Calculated properties

| Compound | Space group | Case | Theory | Remark | Result |
|---|---|---|---|---|---|
| CaMgIn | P-62m | (10-10) surface, 20.7 Å film | r2SCAN meta-GGA | doubtful | density of states within about 0.2 eV of the Fermi level 0.557 states/eV per atom |
| monoclinic Au4Cu5Zn(100) surface | C2/m, #12 | 13.4 Å film | HSEsol | doubtful | density of states within about 0.2 eV of the Fermi level 0.238 states/eV per atom |
| CaPdGa2Ge | I4mm | (100) surface, 6.2 Å film | DFT-LDA | - | density of states within about 0.2 eV of the Fermi level 0.528 states/eV per atom |
| orthorhombic Sc5TiIn6(001) surface | Immm, #71 | 6.6 Å film | DFT (PBEsol) | - | density of states within about 0.2 eV of the Fermi level 1.119 states/eV per atom; spin polarisation near the Fermi level 12.04 %; largest spin moment on one atom 1.027 μB |
| monoclinic Ca2N2S(010) surface | C2/c, #15 | 5.8 Å film | DFT (PBEsol) | - | density of states within about 0.2 eV of the Fermi level 0.523 states/eV per atom |
| trigonal Rh3Zn2Sb(11-20) surface | P-3m1, #164 | 6.5 Å film | r2SCAN meta-GGA | - | density of states within about 0.2 eV of the Fermi level 0.555 states/eV per atom |
| monoclinic NbCuTe2(001) surface | P21/m, #11 | 20.6 Å film | r2SCAN+SOC | - | density of states within about 0.2 eV of the Fermi level 0.283 states/eV per atom |
| tetragonal Hf2Nb2Zn | I4/mmm, #139 | - | HSEsol | - | density of states within about 0.2 eV of the Fermi level 0.758 states/eV per atom |
| rhombohedral RuPt2Al4 | R-3m, #166 | - | MS-PBEl | - | density of states within about 0.2 eV of the Fermi level 0.267 states/eV per atom |
| tetragonal Ca5Mg4Y(110) surface | P4/mmm, #123 | 8.2 Å film | r2SCAN meta-GGA | doubtful | density of states within about 0.2 eV of the Fermi level 0.991 states/eV per atom |
| rhombohedral PtCu3 | R-3m, #166 | - | r2SCAN meta-GGA | - | density of states within about 0.2 eV of the Fermi level 0.339 states/eV per atom |
| tetragonal TiNb2Ge2(100) surface | P4/mbm, #127 | 10.1 Å film | r2SCAN meta-GGA | - | density of states within about 0.2 eV of the Fermi level 0.760 states/eV per atom |
| tetragonal Hf5NbIn2 | I4/mmm, #139 | - | HSE06 hybrid DFT | - | density of states within about 0.2 eV of the Fermi level 0.491 states/eV per atom |
| orthorhombic Zr3FeN(110) surface | Cmcm, #63 | 12.5 Å film | HSE06 hybrid DFT | - | density of states within about 0.2 eV of the Fermi level 0.485 states/eV per atom |
| tetragonal YTaGe(100) surface | P4/nmm, #129 | 6.0 Å film | HSE06 hybrid DFT | - | density of states within about 0.2 eV of the Fermi level 0.973 states/eV per atom |
| rhombohedral La2Zr3Zn2(11-20) surface | R3m, #160 | 12.7 Å film | r2SCAN meta-GGA | - | density of states within about 0.2 eV of the Fermi level 0.924 states/eV per atom |
| trigonal tantalum hemicarbide (Ta2C) | P-31m, #162 | (10-10) slab, 17.1 Å film | r2SCAN+SOC | - | density of states within about 0.2 eV of the Fermi level 0.428 states/eV per atom |
| tetragonal Mn2AlSi | I4/mmm, #139 | - | HISS | - | density of states within about 0.2 eV of the Fermi level 0.310 states/eV per atom; spin polarisation near the Fermi level -48.35 %; largest spin moment on one atom 3.449 μB |
| vanadium dioxide (VO2) | - | (110) slab, about 13 Å thick, with Se for the outermost O | DFT (PBEsol) | - | density of states within about 0.2 eV of the Fermi level 0.463 states/eV per atom; spin polarisation near the Fermi level 90.19 %; largest spin moment on one atom 1.058 μB |
| trigonal Pt2Au(0001) surface | P-3m1, #164 | 13.9 Å film | HSE06 hybrid DFT | - | density of states within about 0.2 eV of the Fermi level 0.717 states/eV per atom |
| Pd2Au6Al | - | (100) slab, about 14 Å thick (on the ordered crystal's own axes) | DFT (PBEsol) | - | density of states within about 0.2 eV of the Fermi level 0.331 states/eV per atom |
| monoclinic Sr6GeN2 | C2/m, #12 | - | HSE06 hybrid DFT | - | density of states within about 0.2 eV of the Fermi level 0.420 states/eV per atom |
| monoclinic SnMoSe4 | Cm, #8 | - | mBEEF | - | density of states within about 0.2 eV of the Fermi level 0.427 states/eV per atom |
| trigonal Ba3MnSb2O6(10-10) surface | P-3m1, #164 | 15.0 Å film | DFT-LDA | - | density of states within about 0.2 eV of the Fermi level 0.174 states/eV per atom; spin polarisation near the Fermi level 24.18 %; largest spin moment on one atom 3.987 μB |
| hexagonal AuAg(11-20) surface | P-6m2, #187 | 7.1 Å film | DFT (PBEsol) | doubtful | density of states within about 0.2 eV of the Fermi level 0.372 states/eV per atom |
| cubic Ca2PtPd | Fm-3m, #225 | - | HSE06 hybrid DFT | - | density of states within about 0.2 eV of the Fermi level 0.225 states/eV per atom; mean Fermi velocity 6.710 10⁵ m/s |
| monoclinic HfTiSe3Te | Pm, #6 | two-dimensional (2D) nanosheet, 1 layer | r2SCAN meta-GGA | - | density of states within about 0.2 eV of the Fermi level 0.227 states/eV per atom |
| Ti2SbTe2 | R-3m | sheet, 1 layer | r2SCAN+SOC | - | density of states within about 0.2 eV of the Fermi level 0.599 states/eV per atom |
| orthorhombic NbPtSi(001) surface | Pnma, #62 | 7.4 Å film | HSE06 hybrid DFT | - | density of states within about 0.2 eV of the Fermi level 0.442 states/eV per atom |
| Zr2NbCN2 | I4/mmm | - | r2SCAN+rVV10 | - | density of states within about 0.2 eV of the Fermi level 0.292 states/eV per atom |
| Ga5AlN3As3 | P31m | (10-10) surface, 16.0 Å film | vdW-DF-cx | - | density of states within about 0.2 eV of the Fermi level 0.048 states/eV per atom |
| rhombohedral Co3Ga2Al2(0001) surface | R-3m, #166 | 12.8 Å film | BEEF-vdW | - | density of states within about 0.2 eV of the Fermi level 0.727 states/eV per atom |